| crystal | space group | case | theory | lowest ω_opt(Γ) (< 0 if imaginary) [cm^-1] |
|---|---|---|---|---|
| tetragonal TlInTe2 | I4/mcm | - | r2SCAN meta-GGA | 15.48 |
| TaMoN2 | #164 | - | SevenNet-l3i5 (machine-learned potential) | 39.51 |
| Sr2HfNbO6 | #123 | - | SevenNet-0 (machine-learned potential) | 43.47 |
| In2AlAs2Sb | #156 | pressure: 6 GPa | GGA-PBE | 14.24 |
| PtNiSi2 | #26 | pressure: 5 GPa | GGA-PBEsol | 84.99 |
| Cu2InGaO4 | P-3m1 | +2.4% biaxial strain in the (0001) plane, other dimensions held | GGA-PBE | 45.78 |
| GaBP2 | #160 | - | MACE-MPA-0 (machine-learned potential) | 118.4 |
| PbSnPSb | #160 | - | PBE+D3(BJ) | 29.66 |
| MgGeNSb | #156 | - | MACE-MPA-0 (machine-learned potential) | 124.6 |
| NiW | R-3m | - | GGA-PBE | 113.8 |
| α-tungsten silicide | - | - | GGA-PBE | 251.8 |
| HfSSe | #156 | under uniaxial strain of -4.5% in the [0001] direction | rev-vdW-DF2 | 107.3 |
| TiZrO4 | Cmmm | - | PW91 | -203.9 |
| LaIrSi3 | #107 | (110)-plane biaxial strain: -0.75% | r2SCAN meta-GGA | 114.7 |
| Si2GeSn | #25 | (001)-plane biaxial strain: +3% | PET-MAD-S 1.6 (machine-learned potential) | 98.23 |
| Ba2ZrTiO6 | #225 | (001)-plane biaxial strain: -1% | rigid-ion Morse (force field) | 121.3 |